DFT results

| Formula | Symmetry | Case | Method | Result |
|---|---|---|---|---|
| Sr2CrRuO6 | Cmc21 | transition: Curie | r2SCAN linear response | mean-field Curie temperature by linear response 1054 K; Curie-Weiss temperature by linear response -1070 K; magnon bandwidth by linear response 236 meV |
| Mn2Se3 | P-3m1 | transition: Curie | r2SCAN linear response, mean field | mean-field Curie temperature by linear response 883 K |
| LuFeCo | Imma | transition: Curie | r2SCAN linear response, mean field | mean-field Curie temperature by linear response 1769 K |
| Fe3Ni | Fm-3m | transition: Curie | PBE linear response, mean field | mean-field Curie temperature by linear response 1566 K |
| Sr3FeO5 | P4/mmm | transition: Curie | r2SCAN linear response, mean field | mean-field Curie temperature by linear response 1037 K |
| Ti2MnFeCo4 | R-3m | transition: Curie | PBE linear response, mean field | mean-field Curie temperature by linear response 1546 K |
| VFe2 | I4/mmm | transition: Curie | PBE linear response, mean field | mean-field Curie temperature by linear response 1735 K |
| ZrFe4Zn4Al4 | I4/mmm | transition: Curie | PBE linear response, mean field | mean-field Curie temperature by linear response 681 K |
| TiVF6 | P312 | transition: Curie | r2SCAN linear response, mean field | mean-field Curie temperature by linear response 111 K |
| NaV2Br6 | Fdd2 | transition: Curie | PBE+U linear response, mean field | mean-field Curie temperature by linear response 86 K |
| Pr4Mn3GeO12 | P-1 | transition: Curie | r2SCAN+U linear response | mean-field Curie temperature by linear response 584 K; Curie-Weiss temperature by linear response 443 K; magnon bandwidth by linear response 161 meV; spin-wave stiffness by linear response 153 meV Å² |
| Li3Fe5S8 | P-4 | transition: Curie | r2SCAN linear response, mean field | mean-field Curie temperature by linear response 1239 K |
| SrLaCoFeO6 | R3 | transition: Curie | r2SCAN+U linear response | mean-field Curie temperature by linear response 756 K; Curie-Weiss temperature by linear response 338 K; magnon bandwidth by linear response 379 meV; spin-wave stiffness by linear response 206 meV Å² |
| C1b MnNiSb | - | transition: Curie | PBE linear response, mean field | mean-field Curie temperature by linear response 1221 K |
| Fe2Co2Ge | R-3m | transition: Curie | PBE linear response, mean field | mean-field Curie temperature by linear response 1689 K |
| FeRh2Zn | Fm-3m | transition: Curie | r2SCAN linear response | mean-field Curie temperature by linear response 1148 K; Curie-Weiss temperature by linear response 1148 K; magnon bandwidth by linear response 157 meV |